Simulation summary

With DFT-r2SCAN, we obtain for Zr2MnSi2 [C2/m] a Zr 4d partial density of states at the Fermi level per eV per Zr atom of 0.52, a Mn 3d partial density of states at the Fermi level per eV per Mn atom of 0.60 and a Si 3p partial density of states at the Fermi level per eV per Si atom of 0.086. Calculations on Ti6VSb2 [P-62m] with DFT-r2SCAN yield a Ti 3d partial density of states at the Fermi level per eV per Ti atom of 0.95, a V 3d partial density of states at the Fermi level per eV per V atom of 0.72, a Sb 5s partial density of states at the Fermi level per eV per Sb atom of 0.006 and a Sb 5p partial density of states at the Fermi level per eV per Sb atom of 0.099. Calculations on CaYRhGa [Amm2] with DFT-r2SCAN yield a Ca 3d partial density of states at the Fermi level per eV per Ca atom of 0.41, an Y 4d partial density of states at the Fermi level per eV per Y atom of 0.80, a Rh 4d partial density of states at the Fermi level per eV per Rh atom of 0.32, a Ga 4s partial density of states at the Fermi level per eV per Ga atom of 0.028 and a Ga 4p partial density of states at the Fermi level per eV per Ga atom of 0.65. Calculations on V3PdAg [I4mm] with DFT-r2SCAN yield a V 3d partial density of states at the Fermi level per eV per V atom of 0.93, a Pd 4d partial density of states at the Fermi level per eV per Pd atom of 0.29 and an Ag 4d partial density of states at the Fermi level per eV per Ag atom of 0.071. Calculations on Ta2NbB4 [Immm] with DFT-r2SCAN yield a Ta 5d partial density of states at the Fermi level per eV per Ta atom of 0.45, a Nb 4d partial density of states at the Fermi level per eV per Nb atom of 0.54 and a B 2p partial density of states at the Fermi level per eV per B atom of 0.069. Calculations on CrB-type HfNi with DFT-r2SCAN yield a Hf 5d partial density of states at the Fermi level per eV per Hf atom of 0.67 and a Ni 3d partial density of states at the Fermi level per eV per Ni atom of 0.22. Calculations on BaHfSb2 [R-3m] with r2SCAN+rVV10 yield a Ba 5d partial density of states at the Fermi level per eV per Ba atom of 0.17, a Hf 5d partial density of states at the Fermi level per eV per Hf atom of 0.23, a Sb 5s partial density of states at the Fermi level per eV per Sb atom of 0.002 and a Sb 5p partial density of states at the Fermi level per eV per Sb atom of 0.13. With DFT-r2SCAN, we obtain for BaAu2 [P6/mmm] a Ba 5d partial density of states at the Fermi level per eV per Ba atom of 0.34 and an Au 5d partial density of states at the Fermi level per eV per Au atom of 0.036.